crystal; case; theory; remark; result
gas-phase reaction [ZnCl(OMe)]2 → 2 ZnCl(OMe); -; a collision-limit estimate on CCSD(T)//PBE0-D3(BJ); not checked against measurements; "upper bound on log10(k∞/s⁻¹) at 300 °C 0.1; upper bound on log10(k∞/s⁻¹) at 400 °C 2.9"
gas-phase reaction HfCl3(OSiH3) → HfCl2(OSiH3) + Cl; -; a collision-limit estimate on ωB97M-V//PBE0-D3(BJ); not checked against measurements; "upper bound on log10(k∞/s⁻¹) at 200 °C -38.9; upper bound on log10(k∞/s⁻¹) at 300 °C -29.1; upper bound on log10(k∞/s⁻¹) at 400 °C -22.2"
gas-phase reaction [In(CF3)3]2 → 2 In(CF3)3; -; a collision-limit estimate on r2SCAN-D4//PBE0-D3(BJ); not checked against measurements; "upper bound on log10(k∞/s⁻¹) at 200 °C 10.8; upper bound on log10(k∞/s⁻¹) at 300 °C 12.4"
gas-phase reaction W(CO)5(NH3) → W(CO)5 + NH3; -; a collision-limit estimate on PBE0-D3(BJ); not checked against measurements; "upper bound on log10(k∞/s⁻¹) at 200 °C 1.8; upper bound on log10(k∞/s⁻¹) at 300 °C 4.5; upper bound on log10(k∞/s⁻¹) at 400 °C 6.3"
gas-phase reaction InH2(SiH3) → InH(SiH3) + H; -; a collision-limit estimate on r2SCAN-D4//PBE0-D3(BJ); not checked against measurements; "upper bound on log10(k∞/s⁻¹) at 200 °C -14.7; upper bound on log10(k∞/s⁻¹) at 300 °C -9.3; upper bound on log10(k∞/s⁻¹) at 400 °C -5.4"
the gas-phase reaction ReCp(CO)2(NCMe) → ReCp(CO)2 + MeCN; NCMe: acetonitrile; a collision-limit estimate on r2SCAN-D4//PBE0-D3(BJ); not checked against measurements; "upper bound on log10(k∞/s⁻¹) at 200 °C -2.8; upper bound on log10(k∞/s⁻¹) at 300 °C 0.8"
gas-phase reaction Ag(iPr-amd) → Ag + iPr-amd; iPr-amd: N,N'-diisopropylacetamidinato; a collision-limit estimate on r2SCAN-D4//PBE0-D3(BJ); not checked against measurements; "upper bound on log10(k∞/s⁻¹) at 300 °C 0.1; upper bound on log10(k∞/s⁻¹) at 400 °C 2.7"
the gas-phase reaction Bi(CF3)3 → Bi(CF3)2 + CF3; -; a collision-limit estimate on r2SCAN-D4//PBE0-D3(BJ); not checked against measurements; upper bound on log10(k∞/s⁻¹) at 200 °C -0.4
gas-phase reaction [AlH2Me]2 → 2 AlH2Me; -; a collision-limit estimate on ωB97M(2)//PBE0-D3(BJ); not checked against measurements; "upper bound on log10(k∞/s⁻¹) at 200 °C 3.2; upper bound on log10(k∞/s⁻¹) at 300 °C 5.9; upper bound on log10(k∞/s⁻¹) at 400 °C 7.8"
the gas-phase reaction RhCp(CO)(NCMe) → RhCp(NCMe) + CO; NCMe: acetonitrile; a collision-limit estimate on ωB97M(2)//PBE0-D3(BJ); not checked against measurements; "upper bound on log10(k∞/s⁻¹) at 300 °C -2.1; upper bound on log10(k∞/s⁻¹) at 400 °C 1.0"
gas-phase reaction Ru(CO)5 → Ru(CO)4 + CO; -; a collision-limit estimate on PBE0-D3(BJ); not checked against measurements; upper bound on log10(k∞/s⁻¹) at 200 °C 3.0
the gas-phase reaction WOF4(NH3) → WOF4 + NH3; -; a collision-limit estimate on PBE0-D3(BJ); not checked against measurements; "upper bound on log10(k∞/s⁻¹) at 200 °C 5.9; upper bound on log10(k∞/s⁻¹) at 300 °C 7.8; upper bound on log10(k∞/s⁻¹) at 400 °C 9.1"
gas-phase reaction LaCp2(NH2) → LaCp2 + NH2; -; a collision-limit estimate on CCSD(T)//PBE0-D3(BJ); "not checked against measurements; a large T1 diagnostic"; "upper bound on log10(k∞/s⁻¹) at 200 °C -26.1; upper bound on log10(k∞/s⁻¹) at 300 °C -18.5; upper bound on log10(k∞/s⁻¹) at 400 °C -13.1"
gas-phase reaction BCl2(O2CH) → BCl2 + O2CH; -; a collision-limit estimate on CCSD(T)//PBE0-D3(BJ); "not checked against measurements; a large T1 diagnostic; the program warned about an electronic state"; "upper bound on log10(k∞/s⁻¹) at 200 °C -41.5; upper bound on log10(k∞/s⁻¹) at 300 °C -31.0; upper bound on log10(k∞/s⁻¹) at 400 °C -23.6"
gas-phase reaction [Cu(Me-amd)]2 → 2 Cu(Me-amd); Me-amd: N,N'-dimethylacetamidinato; a collision-limit estimate on CCSD(T)//PBE0-D3(BJ); not checked against measurements; upper bound on log10(k∞/s⁻¹) at 200 °C -27.3
gas-phase reaction InF3(py) → InF3 + pyridine; py: pyridine; a collision-limit estimate on ωB97M-V//PBE0-D3(BJ); not checked against measurements; "upper bound on log10(k∞/s⁻¹) at 200 °C 0.8; upper bound on log10(k∞/s⁻¹) at 300 °C 3.7; upper bound on log10(k∞/s⁻¹) at 400 °C 5.8"